First-principles data

1. reconstructed clean β-Si3N4(0001), one impact of a neutral 25 eV He atom, impacting along the normal, with in-plane distances of 1.78 Å from N (0.8 Å below the surface top) and 0.46 Å from Si (1.9 Å below the surface top), at 0 K: r2SCAN molecular dynamics (remark: not checked against measurements; the pseudopotentials make the closest collision's repulsion too low; one trajectory, not a mean) KE of reflected He 16.52 eV, fraction of incident energy retained by the reflected He 66.1 %, outgoing angle of the reflected helium atom with respect to the surface normal 53 deg, θ_scat of reflected He (measured from the incident direction) 127 deg